We ran TASK on an O vacancy close to the SiO2/Al0.25Ga0.75N interface for the two polar orientations of Al0.25Ga0.75N (4.7 Å into the amorphous SiO2 from interface 2, the N face, (000-1), of Al0.25Ga0.75N against SiO2, at a site bonded to 2 Si) (remark: one site in one model; shallow levels aren't counted; its rebonding leaves an atom further out short of a bond) and found that its stable charge with the Fermi level at the VBM of Al0.25Ga0.75N is 2 e and its stable charge with the Fermi level at the CBM of Al0.25Ga0.75N is 0.00 e.
When a gain peak (mostly the N-H stretch of NH bonded to C and two W) in the infrared difference spectrum (after less before, reacting groups only, field normal to the surface, 20 cm-1 line width) of the step aniline → NHPh* + H* (aniline dissociates at a bond to H) on bare W(110) (1.1 nm² cell) is calculated with r2SCAN+rVV10 (remark: such values missed their lab check in r2SCAN+rVV10; the product may have lower forms), the harmonic wavenumber is 3428 cm-1.
When Fe migration in bulk Cu is calculated with GGA-PBEsol (remark: the same calculation in r2SCAN missed its lab check), the energy of the substitutional Fe above the most stable state of Fe there is 0.00 eV and the energy of the pair of substitutional Fe and a vacancy on Cu sites above the most stable state of Fe there is 1.24 eV.
We ran r2SCAN on HSE06 geometries on a nearest-neighbor B_Ga–Al_Ga pair in wurtzite GaN in P63mc, hexagonal (charge +1, spin 1/2, about Cs symmetry, nucleus: N with 4 Ga at 1.95 Å, 2.98 Å from the atom with the most spin, mean of 2 alike) (remark: in a test radical the isotropic part was over 25% off the all-electron value) and found that its isotropic ¹⁴N hyperfine coupling a is 4.68 MHz and its axial ¹⁴N hyperfine coupling b (A∥ = a + 2b) is 2.75 MHz.
When the etch step (*N)2(*NH)Si(OH) + HF(g) + NH3(g) → (*N)2(*NH)SiF + H2O(g) + NH3(g) (HF replacing OH, with NH3 as the proton's relay) on β-Si3N4(0001) (OH: 6.0 nm⁻², NH: 6.0 nm⁻²) (1.50 nm² cell) is calculated with HSE06-D3(BJ)//r2SCAN+rVV10 (remark: r2SCAN+rVV10 missed its lab check on barriers; a higher saddle may lie on the way; a lower path may exist; the saddle covers only a later part of the step; the saddle covers only part of the step; the surface is metastable, as it has a lower form), the reverse barrier (from the adsorbed products) is 1.44 eV.
When HI on Al/Co-terminated CoAl(110) in the presence of preadsorbed iodine (3.3 × 10¹⁴ atoms/cm²) (0.91 nm² cell) is calculated with rev-vdW-DF2 (remark: this method missed its lab check on clean surfaces), the adsorption energy (negative if bound) is -0.79 eV and the change in adsorption energy from the clean surface (positive if weaker) is -0.13 eV.
We ran r2SCAN+rVV10 on a slab model of the orthorhombic Pca21 Hf0.5Zr0.5O2 (100) surface (free-standing, 6 cation layers) (polar axis c, Hf and Zr in alternate planes, with 2 × (O replaced by 2 F) on each face per 26 Å² cell) (remark: not checked against measurements; the bare film is only metastable) and found that its energy change from the bare film (per O replaced by 2 F, taking up HF and giving off H2O, negative if favorable) is -2.358 eV and its change in ionisation energy from the bare film (from the bulk band edge, mean of both faces) is 1.53 eV.
When the band of the wag of NH2 bonded to Al and Hf (mixed with the bend of NH bonded to three Al; one mode per cell) at the reacting site after the step N-H* + N-Hf(NH2)3* → (N)2Hf(NH2)2* + NH3 (earlier: HfCl4 binds at N-H and loses Cl as HCl, then NH3 replaces the grafted group's Cl with NH2, releasing HCl (three times)) on AlN(10-10), with one NH2 on each top Al and one H on each top N (0.9 nm² cell) is calculated with r2SCAN+rVV10 (remark: the product may have lower forms), the harmonic wavenumber is 901 cm-1.
When wurtzite Zn0.67Mg0.33O with 4.17% Be on the cation sublattice (stress-free, one quasi-random Zn30Mg16Be2O48 cell, uniform polarization reversal through the layered hexagonal structure) is calculated with GGA-PBEsol (remark: the same calculation in r2SCAN+rVV10 missed its lab check; real films switch at far lower fields), the intrinsic coercive field from the path's steepest slope (forward) is 14.0 MV/cm and the intrinsic coercive field from the path's steepest slope (backward) is 13.7 MV/cm.
When SrO-ended tetragonal SrTiO3(001) after HF adsorption at 7.4 per nm² on the bare surface (1.21 nm² cell) is calculated with r2SCAN+rVV10 (remark: a rebuilt layer, which a real surface needn't reach), the mean Bader charge before the modification (surface Ti bonded to 1 F of the added atoms) is 2.32 e, the mean Bader charge after the modification (surface Ti bonded to 1 F of the added atoms) is 2.33 e, the mean length of the intact back bonds to O before the modification (surface Ti bonded to 1 F of the added atoms) is 1.957 Å and the mean length of the intact back bonds to O after the modification (surface Ti bonded to 1 F of the added atoms) is 1.925 Å.
We ran rev-vdW-DF2 on an adlayer of hfac on Al/Cu-terminated θ-CuAl2(101) (1.88 nm² cell, hfac: hexafluoroacetylacetonate) (remark: not checked against measurements; the surface itself rearranges) and found that its mean formation energy per adsorbate (0.5 per nm², against H2O(g), CH4(g), HF(g) and H2(g)) is 7.54 eV, its mean formation energy per adsorbate (2.1 per nm², against H2O(g), CH4(g), HF(g) and H2(g)) is 7.72 eV and its mean formation energy per adsorbate (2.7 per nm², against H2O(g), CH4(g), HF(g) and H2(g)) is 7.86 eV.
When the etch step (*Ge)(*GeF)(*Si)SiF + H(g) → (*GeF)(*Si)SiHF + *Ge• (H• breaking the Si-Ge back bond, from the Si side) on F-covered Si0.5Ge0.5(100) surface (2×1, 1 F on each dimer atom) (at a site with one Si that starts bonded to F at 1.59, Si at 2.35, Ge at 2.39 and Ge at 2.47 Å, whose 2.39 Å bond breaks, 1.22 nm² cell) is calculated with r2SCAN+rVV10 (remark: not checked against measurements; one random arrangement of the alloy), the reaction energy (from the separated reactants to the product) is -1.29 eV.
We ran r²SCAN on V-doped SiGe (F-43m, 7.3×10²⁰ cm⁻³, 3.12% of Ge sites substituted) (ordered alloy, periodic array of neutral dopants, at the undoped r2SCAN lattice, no spin-orbit coupling) (remark: not checked against measurements) and found that its energy of the conduction valley at L relative to the band edge (undoped host) is 0.421 eV and its change on doping in the energy of the conduction valley at L relative to the band edge is 0.007 eV.
When a short-circuited Pt(111)/Hf0.5Zr0.5O2(111)/Pt(111) capacitor with the film in the ferroelectric Pca2_1 phase (6 cation planes thick, ordered alloy, fcc Pt strained to fit the film, abrupt single-domain model, polarization counted from cubic fluorite, polarized from bottom to top, with one O vacancy just under cation plane 6 from the bottom (by its place in the cubic fluorite), on a site that is threefold in the bulk, one per 45 Å², neutral cell) is calculated with RPBE on r2SCAN+rVV10 geometries (remark: not checked against measurements; an electrode reconstructed; the vacancy moved to another sort of site, and these values are for that one), the vacancy formation energy (relative to O2 at 0 K, uncorrected) is 2.10 eV.
When a surface Ti atom (bonded to 5 O, and to F of the adsorbate; 1.7 Å below the adsorbate-free surface's top heavy atom; Ti-O 1.75 to 2.14 Å, Ti-adsorbate F 2.03 Å) beside intact adsorbed MoF6 on hydroxylated anatase TiO2(001), with 4.7 terminal OH per nm² (coverage 0.78 per nm²) is calculated with r2SCAN ΔSCF on r2SCAN+rVV10 geometries (remark: its lab check passed, but had no case like this; the real surface's full reconstruction is left out; its calibration, in a metal, may not carry over; at best metastable, as a reacted form is lower; less sure for a transition metal in a compound), the core-level Ti 2p3/2 binding energy (from the vacuum level of the adsorbate-free surface, calibrated to one measured line) is 463.54 eV.
We ran HISS on the point defect Pt_Zn in wurtzite ZnO in P63mc, hexagonal (net spin 1 μB at charge +1 and 0 μB at charge 0) (remark: the spin is unsure) and found that its mass-weighted displacement ΔQ between the charge states (+1/0) is 3.49 amu^½ Å and its largest displacement of an atom between the charge states (+1/0) is 0.36 Å.
When interstitial O in amorphous In-Ga-Zn oxide (In:Ga:Zn = 2:1:2) (at a site where it rests at charge 0 as a peroxide ion, with O bonded to Zn at 2.00 Å, In at 2.14 Å, and O bonded to Zn at 1.93 Å, In at 2.27 Å) is calculated with HSE06 (remark: a learned potential made the glass; not checked against measurements, and a related check on crystals missed; a single hole may be bound too weakly; one site in one model; includes a lasting rearrangement of the glass), the transition level below conduction band (-1/-2) is 0.78 eV and the transition level above valence band (-1/-2) is 1.54 eV.
When CH3CH(CH3)OH* dissociation to CH3CH(CH3)O* + H* on CH2CHCH2/Ir(111) with 2.9 CH2CHCH2 species/nm² (1.03 nm² cell) is calculated with r2SCAN+rVV10//rev-vdW-DF2 (remark: the same calculation in rev-vdW-DF2 missed its lab check on clean surfaces' barriers; any barrier to entering the layer is left out), the energy of the transition state relative to the gas-phase reactant is -0.17 eV.
When the first transition state in the aqueous cleavage of the Zn-O bond of Zn(OH)(H2O)2-OIn(OH)2(H2O) (a cluster model of an oxide of In, Ga, Zn or Sn, such as IGZO or ITO) by oxalic acid (3 further explicit waters, etchant at 1 mol/L, a path on which the metal first binds the new group; at this point: Zn-O forms) is calculated with ωB97M-V/SMD//B3LYP-D4, the Zn-O Wiberg bond order (forming bond) is 0.04.
We ran DD-PBE0 on HSE06 geometries on a nearest-neighbor S_C–C_Si pair in 4H-SiC (4H polytype, charge +1, spin 1/2, on the hexagonal site of C and the quasi-cubic site of Si, about Cs symmetry, nucleus: C with 3 C at 1.56 to 1.58 Å, part of the defect and with the most spin) and found that its isotropic ¹³C hyperfine coupling a is 92.1 MHz, its axial ¹³C hyperfine coupling b (A∥ = a + 2b) is 57.5 MHz and its net spin on the atom (in its Voronoi cell) is 0.527 electrons.
When a Zn atom (bonded to 4 O; 3.75 Å from the defect) at an O vacancy (charge +2; the missing O was bonded to 1 In and 2 Zn; nearest metals Zn at 2.0 Å, In at 2.2 Å, Zn at 2.4 Å, Ga at 2.7 Å and Ga at 2.7 Å) in InGaZnO4 in the amorphous state is calculated with HSE06 on r2SCAN geometries (remark: such values missed their lab check; a learned potential made the glass; the sign means little, as η is near 1), the quadrupole coupling C_Q of ⁶⁷Zn is 16.4 MHz.
When an excess Zr atom in non-crystalline Si3N4 (charge +4, mean over cells' lowest sites) is calculated with r²SCAN (remark: a learned potential made the glass; the guest binds to a flaw of the glass in some cells), the Bader charge of Zr is 2.45 e and the net spin moment is 0.0 μB.
We ran optB88-vdW//rev-vdW-DF2 on SiH2CH3 adsorbate on Co/Si-terminated CoSi(100) with a preadsorbed iPr-amd density of 1.3 nm⁻² (1.56 nm² cell, iPr-amd: N,N'-diisopropylacetamidinate) (remark: the same calculation in rev-vdW-DF2 missed its lab check on clean surfaces; the clean surface's cell may differ in width) and found that its change in adsorption energy from the clean surface (positive if weaker) is -0.11 eV.
When Cl replacing Sc at the coincidence-site interface joining the (111) face of Al3Sc to the N-terminated (000-1) face of wurtzite AlN (one solute atom per 1.16 nm², matched at 4:13 surface cells, rotated by 13.9°, AlN strained by 3.2% and 3.2%) is calculated with r²SCAN (remark: this method missed its lab check; an idealized interface, with no sites tried inside the AlN; a lower, rearranged form isn't counted; the conductor would break within itself first; the fracture surfaces are metastable), the Rice-Wang change in the work of separation per solute atom (negative if embrittling) (solute on the Al3Sc fracture surface) is -1.32 eV and the change in the work of separation per area (solute on the Al3Sc fracture surface) is -0.18 J/m².
When an O atom (bonded to 2 In and 1 Ga; 3.90 Å from the defect) at an O vacancy holding one H (charge +1; as H on metal; the missing O was bonded to 1 Ga and 2 Zn; nearest metals Ga at 1.9 Å, Zn at 1.9 Å, Zn at 2.5 Å, Ga at 3.3 Å and Zn at 3.4 Å) in amorphous In-Ga-Zn-O (In:Ga:Zn = 1:1:2) is calculated with LAK on r2SCAN geometries (remark: such values missed their lab check; a learned potential made the glass), the quadrupole coupling C_Q of ¹⁷O is 4.68 MHz.
We ran HISS on Mn on B's site in cubic BAs in F-43m (net spin 4 μB at charge 0 and 5 μB at charge -1) (remark: such values missed their lab check) and found that its emission width at 0 K (electron capture at charge 0) is 0.12 eV and its emission width at 0 K (hole capture at charge -1) is 0.12 eV.
We ran TASK on r2SCAN geometries on Sb-doped Zn2SnO4 (P4122), 12.5% Sb_Zn, 3.1×10²¹ cm⁻³ (periodic array of neutral dopants, site beside 4 O, at the undoped r2SCAN lattice, site symmetry 2, no spin-orbit coupling) (remark: not checked against measurements) and found that its spectral weight kept by the unfolded band (at the Fermi surface) is 66 %, its share of the band on Sb (at the Fermi surface) is 11 % and its share of the band on the replaced atom before doping (at the Fermi surface) is 3.1 %.
When the F_O defect in a-In-Zn-O (In/Zn = 1/5) (at an O site originally bonded to Zn at 1.93 Å, Zn at 1.99 Å, Zn at 2.04 Å, Zn at 2.07 Å) is calculated with HSE06 (remark: a learned potential made the glass; not checked against measurements; one site in one model; one of its charges may have a lower form; in a larger cell the conduction band may take its electrons), the transition level below conduction band (+1/-1) is -1.46 eV.
When vacancy-mediated chromium diffusion in Os in P63/mmc, hexagonal (on Os's site, paired with a vacancy of Os) is calculated with optB86b-vdW on r2SCAN geometries (remark: not checked against measurements), the migration barrier (within the (001) plane) is 2.90 eV, the upper bound on the migration barrier (in all three dimensions) is 2.90 eV, the top of the highest hop in which the guest moves (above the lowest guest-vacancy pair) is 2.05 eV and the solute-vacancy binding energy (positive if they attract) is -0.05 eV.
We ran LAK on r2SCAN geometries on an O atom (bonded to 1 In and 2 Ga; 2.98 Å from the defect) at an O vacancy holding two H (charge 0; as two H on metals; the missing O was bonded to 2 In and 1 Ga; nearest metals Ga at 1.9 Å, Ga at 2.7 Å, In at 2.9 Å, Ga at 3.2 Å and In at 3.3 Å) in amorphous indium gallium oxide with an atomic In:Ga ratio of 1:2 (remark: such values missed their lab check; a learned potential made the glass) and found that its quadrupole coupling C_Q of ¹⁷O is 3.89 MHz.
We ran PW6B95-D3(BJ)//ωB97X-D3(BJ) on the gas-phase reaction PtF6 + CH3SH → Pt(CH3S)F5 + HF (remark: the same calculation in ωB97M-V missed its lab check on transition metals' reaction enthalpies; a species has a lower, rearranged form; strong spin-orbit coupling is left out; a species is a high-lying triplet, not what would really form) and found that its reaction enthalpy at 298 K is -265.9 kJ/mol.
When an In atom (bonded to 6 O; 3.60 Å from the defect) at interstitial H (charge +1; as a hydroxyl; nearest metals Zn at 2.3 Å, Ga at 2.5 Å, Ga at 2.6 Å, In at 2.6 Å and In at 2.9 Å) in amorphous In-Ga-Zn-O (In:Ga:Zn = 2:1:3) is calculated with r²SCAN (remark: such values missed their lab check, which had only other elements; a learned potential made the glass; the sign means little, as η is near 1), the quadrupole coupling C_Q of ¹¹⁵In is -179 MHz and the field-gradient asymmetry η is 0.92.